compound & system & functional & mean bond length from Sn to hydroxide [Å] & mean bond length from Sn to water [Å] & mean number of hydrogen bonds donated to the outer waters & mean number of hydrogen bonds accepted from the outer waters \\
\hline
aqueous [Sn(OH)5(H2O)]⁻ & octahedral, singlet & B3LYP-D4/C-PCM with 12 explicit outer waters & 2.073 & 2.249 & 6.5 & 9 \\
[Sn(OH)$_2$(H$_2$O)] in water & trigonal-pyramidal geometry, singlet state & B3LYP-D4/C-PCM with 12 explicit outer waters & 2.107 & 2.325 & 3 & 4.5 \\
[Sn(OH)$_4$(H$_2$O)$_2$] in water & oct., spin mult. 1 & B3LYP-D4/C-PCM with 12 explicit outer waters & 2.057 & 2.183 & 7.3 & 7.7 \\